First-principles data

With r2SCAN, we obtain for tetragonal NiNb₄Si (P4/mcc, No. 124) a net magnetic moment of 0.0 μB/atom.